Compound; Space group; System; Functional; Remark; E_form [eV/atom]
Mo2Se3S; -; ultrathin sheet; GGA-PBE; -; -0.73
SnGe2; P-6m2; -; GGA-PBE; -; 0.06
Nb2HfC3; C2/m; -; GGA-PBE; -; -0.76
Ga2Si2O7; C2/c; -; GGA-PBEsol; -; -2.44
GaSb (gallium antimonide); -; ultrathin sheet; GGA-PBE; -; 0.06
BiMn2CuTe4; Cm; -; GGA-PBE; -; -0.04
ZrPt3Si3Ge; Pm; -; vdW-DF-cx; doubtful: it includes the strain energy of another functional's geometry; -0.53
Ni6PbSb; P4/mmm; -; MACE-MPA-0 (machine-learned potential); -; -0.01
IrTiSi2; Pmmm; -; GGA-PBEsol; -; -0.61
Sn2PbCaO6; P4/mmm; -; SevenNet-0 (machine-learned potential); -; -1.76
TiMo2Si2C5; R3m; -; vdW-DF2; -; -0.05
Ga2NP; P3m1; -; LDA; doubtful: it includes the strain energy of another functional's geometry; 0.00
AlSc2YN4; R3m; -; PET-MAD-S 1.6 (machine-learned potential); -; -1.86
Ni2Pt; P-3m1; -; GGA-PBE; -; -0.01
Hf5NbN6; C2/m; -; PET-OMat-S (machine-learned potential); -; -1.69
Re2S3Se; P3m1; -; r²SCAN; doubtful: it includes the strain energy of another functional's geometry; -0.25